r²SCAN+rVV10 gives the reaction P-O + CH3OH → P-OCH3 + H-O of one molecule with one P-O bond in BPSG with an atomic ratio B:P:Si = 3:2:14 (modeled as Si28B6P4O75) (at one 1.59 Å bond picked as typical, with the attacked P bonded to 4 O, and the leaving O to 1 P and 1 Si at an angle of 129° to the bond, before the molecule comes) (remark: the glass is a bond-switching model) a q_Bader(attacked P) of 3.75 e and a partial charge (Bader) on the leaving O of -1.60 e.